Calculated properties

formula & space group & case & functional & result & experiment \\
\hline
Pt2GeSi & P21/m & (010) surface, 7.3 Å film & DFT (PBEsol) & vacuum work function 4.82 eV & - \\
SnBaS2 & P21/c & (010) surface, 17.8 Å film & AM05 & theoretical E_gap 1.68 eV & bulk SnBaS2 (monoclinic, P21/c): band gap = 2.4 eV \\
TiNb4CN4 & C2/m & neutral Nb vacancy (next to 2 C and 4 N), 30-atom cell & DFT (PBEsol) & DOS within ~0.4 eV of E_F 0.383 states/eV per atom & - \\
SnGe2Se2Te & P3m1 & - & PET-OMAD-S (machine-learned potential) & V/N 24.7 Å³ per atom & - \\
HfVO4 & Pc & - & WC & V/N 10.4 Å³ per atom & - \\
HfNbCN & R3m & - & DFT (PBE) & DOS within ~0.2 eV of E_F 0.323 states/eV per atom; mean carrier speed at the Fermi energy 6.772 10⁵ m/s & - \\
rhombohedral Sb2Se3 & - & 2D form, 2 layers & rev-vdW-DF2 & conduction band minimum below the vacuum level 5.13 eV & Sb2Se3 (Pnma): electron affinity = 4.15 eV \\
Ru2YSi2 & I4/mmm & (100) surface, 4.1 Å film & r2SCAN meta-GGA & surface energy σ 2.36 J/m2 & - \\